Simulation summary

1. 4H-SiC (P63mc), As on Si's site next to interstitial F, 4H polytype, charge 0, on the Si site with 4 C at 1.88 to 1.89 Å, atom: As with 4 C at 1.93 to 1.95 Å, part of the defect: PBEsol ΔSCF on r2SCAN geometries (remark: such values missed their lab check) As 3d core-level binding energy shift relative to substitutional As on the Si site in charge state +1 -0.40 eV
2. the reaction SiH2Cl2* → SiH2Cl* + Cl* on Ni/Si-terminated NiSi(111) precovered with 6.9 Cl per nm², 1.16 nm² cell: harmonic transition-state theory on r2SCAN+rVV10//rev-vdW-DF2 (remark: the same calculation in rev-vdW-DF2 missed its lab check on clean surfaces' barriers; the layer rearranges into a higher form than its reference, and a lower one may exist) base-10 logarithm of the per-site reverse rate constant in s⁻¹ at 300 °C and unit coverages 1.0
3. lone Al adatom on bare anatase TiO2(101): r2SCAN+rVV10 (remark: this method missed its lab check on metal adatoms; the adatom is metastable, as it's lower once it enters or rearranges the surface; it lies within the top layers, so is no ordinary adatom; the program warned about an electronic state) Ead, free-atom reference (negative for exothermic adsorption) -4.545 eV
4. the gas-phase oxidative addition RhCl(PF3) + CH3OH → RhH(CH3O)Cl(PF3): ωB97M-V//ωB97X-D3(BJ) (remark: this method missed its lab check on activation energies) enthalpy of the singlet transition state relative to the separated reactants at 298 K 27.6 kJ mol⁻¹
5. NTa (P-62m), vacancy-assisted Be migration, Ta-site substitutional–vacancy pair, vacancy also on the Ta site: RPBE on r2SCAN geometries (remark: the same calculation in r2SCAN missed its lab check; may not be converged with the cell's size) diffusion activation energy at constant vacancy concentration 3.91 eV
6. reaction Rh(EtCp)(chd)* → Rh(cyclo[CH2CHCHCHCHCH])(EtCp)* + H* on Rh(211) precovered with 7.9 O per nm², 1.78 nm² cell, chd: 1,3-cyclohexadiene: harmonic transition-state theory on r2SCAN+rVV10//rev-vdW-DF2 (remark: the same calculation in rev-vdW-DF2 missed its lab check on clean surfaces' barriers; the layer rearranges into a higher form than its reference, and a lower one may exist; an adsorbate's ring lies on the surface, and has nearly left its metal; the slab's lower magnetic state isn't used; may be too fast, as any rise to the separated fragments isn't counted) base-10 logarithm of the forward reaction rate constant in s⁻¹ at 200 °C 2.4, base-10 logarithm of the forward reaction rate constant in s⁻¹ at 300 °C 4.3, base-10 logarithm of the forward reaction rate constant in s⁻¹ at 400 °C 5.6
7. gaseous GeS, name: germanium monosulfide: binary-encounter-Bethe (BEB) theory on G0W0 levels//ωB97X-D3(BJ) (remark: not checked against measurements) Maxwellian electron-impact ionization rate coefficient at Te = 2 eV 4.2e-16 m³/s, Maxwellian electron-impact ionization rate coefficient at Te = 3 eV 3e-15 m³/s, Maxwellian electron-impact ionization rate coefficient at Te = 5 eV 1.7e-14 m³/s, Maxwellian electron-impact ionization rate coefficient at Te = 10 eV 7.3e-14 m³/s
8. SiO2(101) (α-cristobalite, 4.9 single silanols/nm²), band of the Si-O stretch of OH bonded to Si (mixed with the bend of OH bonded to Si; motion of the slab's own bonds; the lower in wavenumber of 2 such; 2 modes per cell) at the reacting site before the step B-O-H* + Hf(NMe2)4 → B-O-Hf(NMe2)3* + HNMe2 (earlier: BCl3 binds at O-H and loses Cl as HCl, then H2O replaces the grafted group's Cl with OH, releasing HCl (twice)), cell area 1.6 nm²: rev-vdW-DF2 average length of the stretching bonds 1.633 Å
9. amorphous HfO2 with 6.7 F atoms/nm², C atom (bonded to 3 H and C) of intact adsorbed EtOH, surface coverage 0.84 nm⁻²: r2SCAN ΔSCF on r2SCAN+rVV10 geometries (remark: not checked against measurements; one small patch, and a learned potential made the glass; the surface is metastable, as it has a lower form; a bond of the surface opens) C 1s CLS vs. C bonded to 3 H and C in gas-phase ethanol 0.11 eV, initial-state part of the C 1s shift (relative to C bonded to 3 H and C in gaseous EtOH) 1.10 eV, final-state (screening) part of the C 1s shift (relative to C bonded to 3 H and C in gaseous EtOH) -0.99 eV
10. amorphous mixed oxide of indium, gallium and zinc in the atomic proportions 5:1:6, O atom (of those within 4 Å) whose 1s level changes most at an O vacancy (charge 0): LAK on r2SCAN geometries (remark: such values missed their lab check; a learned potential made the glass; some sites may ionize in a larger cell; some sites include a lasting rearrangement of the glass) ¹⁷O NMR quadrupolar coupling magnitude abs(C_Q), averaged over 26 sites 2.77 MHz, smallest absolute ¹⁷O quadrupole coupling constant C_Q among 26 sites 0.77 MHz, highest absolute value of C_Q(¹⁷O) across 26 sites 5.68 MHz, variability (1 SD) in the magnitude of the ¹⁷O QCC (C_Q) across 26 sites 1.22 MHz, mean magnitude of the ¹⁷O quadrupolar coupling constant C_Q over the 3 sites coordinated by 1 Ga and 3 Zn 1.95 MHz, mean abs(C_Q) of ¹⁷O over 3 sites coordinated by 2 In, 1 Ga and 1 Zn 2.23 MHz
11. amorphous As2Se3, reaction As-As + HF → As-F + H-As of one molecule with one As-As bond, at one 2.57 Å bond picked for a low product, with the attacked As bonded to 2 Se and 1 As, and the leaving As to 2 Se and 1 As at angles of 97° and 98° to the bond, with the molecule beside it, before it reacts: r2SCAN+rVV10 (remark: a learned potential made the glass) atoms-in-molecules (AIM) charge on the As undergoing attack 0.38 e, partial charge (Bader) on the leaving As 0.35 e, Bader charge on the F atom of the molecule -0.79 e, q_Bader(transferred H) 0.68 e
12. Al diffusion along the Σ13 (31-40)[0001] symmetric tilt grain boundary in hcp Ru: DFT-PBEsol (remark: the same calculation in r2SCAN missed its lab check) substitutional Al energy relative to the most stable Al site there 0.00 eV, energy of substitutional Al paired with an Ru-site vacancy, relative to the lowest-energy Al state there 1.30 eV, ΔE_int for Al (interstitial or interstitialcy, relative to the most stable Al state there) 1.91 eV